First-principles data

At the DFT-PBEsol level, AlN (wurtzite), Zn content 16.7% and Zr content 16.7% of cation sites ((0001) film at -1% biaxial strain, one quasi-random Al32Zn8Zr8N48 cell) (remark: the same calculation in r2SCAN+rVV10 missed its lab check) shows an in-plane optical dielectric constant (perpendicular to c) of 5.74 and a high-frequency relative permittivity ε∞ along c of 5.99.
At the LAK on r2SCAN geometries level, a Zn atom (neighbours O at 1.89, 1.96 and 1.97 Å; H at 1.74 Å; nearest metal Zn at 2.96 Å; 1.74 Å from the defect) at an O vacancy holding one H (charge +1; as H on metal; the missing O was bonded to 2 In and 2 Zn; nearest metals In at 1.9 Å, Zn at 1.9 Å, In at 2.4 Å, Zn at 2.4 Å and Zn at 3.7 Å) in amorphous InGaZnO_x (In/Ga/Zn molar ratio 2/1/3) (remark: such values missed their lab check; a learned potential made the glass) shows a zinc-67 quadrupolar coupling C_Q of 24.6 MHz and an EFG asymmetry parameter η of 0.73.
At the ωB97M-V/SMD//B3LYP-D4 level, Si–Ge bond cleavage in SiH(GeH3)(OH)-GeH3 (a cluster model of SiGe) by F⁻ in aqueous solution (3 further explicit waters, etchant at 1 mol/L, associative path) (remark: this method missed its lab check) shows a Gibbs free energy of the reactant complex relative to the separated reactants at 25 °C of 20.9 kJ/mol, a relative Gibbs energy of TS1 (Si-F formation, 25 °C, separated reactants taken as zero) of 36.9 kJ/mol, a relative free energy ΔG of the adduct IM1 at 25 °C (separated reactants taken as zero) of 24.4 kJ/mol, a ΔG‡(TS2) with respect to the separated reactants for Si–Ge bond scission at 25 °C of 34.8 kJ/mol, a ΔG(IM2) relative to isolated reactants (bond cleaved, new group on central atom, T = 25 °C) of 26.4 kJ/mol and a ΔG(separated reactants → H-transfer TS3) at 25 °C of 37.3 kJ/mol.
According to r2SCAN+rVV10//rev-vdW-DF2, N(CH3)2* + SiCl2* formation from SiCl2N(CH3)2* on the (210) plane of TiSi with a terminating Si layer (unit cell edges b < c < a) (remark: the same calculation in rev-vdW-DF2 missed its lab check) has a forward activation barrier from the adsorbed reactant of 0.86 eV.
At the r2SCAN-D4//ωB97X-D3(BJ) level, dissociative electron ionisation of an isolated ZrFCl2 molecule into ZrFCl⁺, atomic chlorine and 2 outgoing electrons (remark: not checked against measurements) shows a reaction threshold energy from thermochemistry at 0 K of 12.56 eV.
According to LC-ωPBE-D3(BJ)/SMD//B3LYP-D4 with no outer waters, the aqueous conversion of [VO2F2]⁻ (tetrahedral, singlet) to [VO2F2(H2O)2]⁻ (octahedral, singlet) (balanced by liquid water) (remark: not checked against measurements) has a ΔG° at 25 °C of 46.1 kJ/mol.
According to hybrid DFT (HSE06), O-site N in amorphous In-Zn mixed oxide ([In]:[Zn] = 1:2) (mean over sites) (remark: a learned potential made the glass; not checked against measurements, and a related check on crystals missed; the RPA puts such levels lower in energy) has a (−/+) charge transition level below the CBM of 0.49 eV.
At the HSE06 on r2SCAN+rVV10 geometries level, HfO2 with the monoclinic P21/c structure, Ca acceptors on 3.12% of the cation sublattice, O-site vacancies (1.56%) providing charge compensation (clamped to the polar phase's (001) plane at -3% biaxial strain, in its own lowest orientation, one quasi-random Hf31CaO63 cell) (remark: not checked against measurements) shows a theoretical energy band gap (counting any defect levels) of 5.38 eV.
According to r2SCAN-D4//ωB97X-D3(BJ), the WOF3···HF product complex formed by gas-phase abstraction from WOF4 by atomic hydrogen (doublet) (remark: not checked against measurements; strong spin-orbit coupling is left out) has a relative enthalpy at 298 K (vs. separated reactants) of -41.0 kJ/mol.
According to PBEsol ΔSCF on r2SCAN geometries, Si on Ga's site next to Zn on Ga's site in InGaZnO4 (space group P2/m) (Ga and Zn ordered in rows, charge 0, atom: Si with 4 O at 1.64 to 1.68 Å, part of the defect) (remark: such values missed their lab check; the frozen core may make Si's shifts 10 to 20% too large) has a Si 2p BE shift referenced to the silicon-on-gallium defect with charge +1 of -0.48 eV.
At the DFT (LDA) level, perovskite BaTiO3 with 5 Hf for Ti in 8 formula units (one quasi-random cell, stress-free, space group Pm, pseudocubic axes a ≤ b ≤ c) (remark: not checked against measurements; the cell is polar, so this may be a frozen ferroelectric's response; includes local shifts around the defects) shows a P_ion (formal charges) of 9.2 μC/cm2.
According to r2SCAN+rVV10//rev-vdW-DF2, the reaction Hf(cyclo[CCHCHCHCH])* → Hf* + cyclo[CCHCHCHCH]* on Si-terminated HfSi(210) (axes b < c < a) (remark: this method puts whole depositions too far uphill) has a ΔrE for separately adsorbed species of 1.46 eV.